{"formula": "B7O2N5F2", "sg": "P21", "xc": "r²SCAN+rVV10", "shear modulus [GPa]": 29, "Young's modulus [GPa]": 74}